DFT results

compound	space group	system	method	remark	ΔE_sub [eV]
tetragonal Hf5Te4	I4/m	W_Hf defect (13-fold site), site fraction 1/15	HSE	-	2.07
monoclinic In3ScSe6Y2	C2/m	Gd_Y defect, site fraction 1/6	BEEF-vdW	doubtful: it includes the strain energy of another functional's geometry	0.02
cubic FeMoV2	Fm-3m	Mn_Fe defect, site fraction 1/8	r²SCAN	-	-0.25
monoclinic Bi3InS6	Cm	Sb_Bi defect (site 3 of 3), site fraction 1/9	PET-OMat-S (machine-learned potential)	doubtful: it includes the strain energy of another functional's geometry	0.24
Nb3Al5	P4/mmm	Pb substituting for Al (next to 6 Al and 6 Nb), 1 in 20	HSE	-	2.20
rhombohedral Ag2CuMg4	R-3m	Sn_Mg defect (11-fold site), site fraction 1/16	LDA	doubtful: it includes the strain energy of another functional's geometry	-0.08
tetragonal HfN4Zr3	P4/mmm	P_N defect (next to 6 Zr), site fraction 1/16	HSE	-	3.23
rhombohedral Ba3NaO6Ru	R-3c	Co_Ru defect, site fraction 1/4	r2SCAN+rVV10	not the ground state	1.91
CaIrO3-type GeMgO3	-	Pb_Ge defect, site fraction 1/6	r2SCAN+rVV10	-	3.73
orthorhombic Al8CuTi2W	Amm2	Ge_Al defect (next to 6 Al, 2 Cu, 2 Ti and 2 W), site fraction 1/24	r²SCAN	-	0.58
hexagonal Si2W	P6222	Cr_W defect, site fraction 1/9	HSE	-	0.87
monoclinic HfSe3	P21/m	Al_Se defect (site 2 of 3), site fraction 1/24	rVV10	doubtful	-0.17
trigonal Br3CsK2	P-3m1	Se_Br defect (next to 6 K), site fraction 1/12	r2SCAN+rVV10	-	3.11
In6N2P3As	Cm	Te substituting for As, 1 in 4	r²SCAN	doubtful	0.06
orthorhombic Cd2MgTe4Zn	Pmm2	Be_Mg defect, site fraction 1/4	GGA-PBEsol	-	1.15
AgInGa2	P4/mmm	Li substituting for Ag, 1 in 8	MACE-MPA-0 (machine-learned potential)	-	-0.59
tetragonal AuGeZr4	P4/mcc	Si_Ge defect, site fraction 1/4	r²SCAN	-	-0.04
trigonal Pt3S8V	P-3m1	Bi_Pt defect (site 1 of 2), site fraction 1/9	rVV10	-	1.41
BaCo2Si2	I4/mmm	Ni substituting for Si, 1 in 10	HSE	doubtful: this method may have relaxed the cell to another structure than the given one	3.43
monoclinic Ge8SSe7	Cm	As_Se defect (site 1 of 5), site fraction 1/14	r2SCAN+rVV10	-	1.35
orthorhombic Cl9Nb2S4Tl5	Immm	Cd_Tl defect (6-fold site), site fraction 1/10	SevenNet-l3i5 (machine-learned potential)	-	0.17
orthorhombic AsGePZn	I212121	Sn_Ge defect, site fraction 1/8	HSE	doubtful: it includes the strain energy of another functional's geometry	0.10
monoclinic Sb4Te3	C2/m	As_Sb defect (site 4 of 4), site fraction 1/24	r2SCAN+D3(BJ)	-	0.43
orthorhombic AuCuMgO4	Imma	Ca_Mg defect, site fraction 1/4	PET-MAD-S 1.6+D3(BJ) (machine-learned potential)	-	-0.83
tetragonal Ba4BiOP	I4mm	Se_Bi defect, site fraction 1/5	HSE	-	-0.82
rhombohedral Ge4SeSn3Te6	R3m	As_Se defect, site fraction 1/4	SG4	doubtful: it includes the strain energy of another functional's geometry	0.69
rhombohedral N2Sc2Zr	R-3m	In_Sc defect, site fraction 1/14	GGA-PBEsol	-	1.84
orthorhombic Al4Cu2NiRu	Amm2	Cd_Al defect (site 1 of 2), site fraction 1/16	BEEF-vdW	doubtful: it includes the strain energy of another functional's geometry	1.52
monoclinic Rh4Sc	C2/m	La_Sc defect, site fraction 1/6	r²SCAN	-	1.70
hexagonal S2SeZn3	P63mc	Ga_Zn defect (next to 3 S and 1 Se), site fraction 1/24	PET-OMAD-S (machine-learned potential)	-	0.85
tetragonal At6Fr2LiY	I4/mmm	Br_At defect, site fraction 1/18	BEEF-vdW	doubtful: it includes the strain energy of another functional's geometry	-0.87
tetragonal GaSc2Zn	P4/mmm	Si_Ga defect, site fraction 1/8	HSE	doubtful: it includes the strain energy of another functional's geometry	0.03